{"formula": "BiAlS₂", "sg": "R3̄m, #166", "case": "(112̄0) surface plane, t_film = 5.2 Å", "xc": "PBEsol", "surface energy σ [J/m2]": 0.56}
{"formula": "CoLaO₃", "sg": "Pnma, #62", "case": "(100) surface plane, t_film = 8.0 Å", "xc": "HSE06", "valence band maximum below the vacuum level [eV]": 6.62}
{"formula": "NaKGe₂As₂", "sg": "P3m1, #156", "case": "(112̄0) surface plane, t_film = 5.7 Å", "xc": "PBEsol", "surface energy σ [J/m2]": 0.39}
{"formula": "SnGe5SSe5", "sg": "Pm", "xc": "SCAN+rVV10", "volume [Å³ per atom]": 23.0}
{"formula": "AgLa₄Mg₃", "sg": "P4/mmm, #123", "case": "Vac_La× (8-fold site), supercell size: 32 atoms, reference: pure elements", "xc": "PBEsol", "remark": "doubtful", "formation energy [eV]": 1.62}
{"formula": "Ti₅WC₄Si₂", "sg": "P3m1, #156", "case": "Vac_Ti× (site 5 of 5), supercell size: 48 atoms", "xc": "r2SCAN", "mean radial shift ⟨Δr⟩ of the defect's first neighbours (negative if inward) [Å]": 0.050, "maximum displacement of a host atom from its unrelaxed position [Å]": 0.111}
{"formula": "Zr₂S₃", "sg": "R3̄, #148", "case": "(112̄0) surface plane, t_film = 12.3 Å", "xc": "r2SCAN", "surface energy σ [J/m2]": 0.83}
{"formula": "In₃AgPt₂Y₃", "sg": "P6̄2m, #189", "case": "(101̄0) surface plane, t_film = 13.3 Å", "xc": "r²SCAN+rVV10+SOC", "work function φ [eV]": 3.59}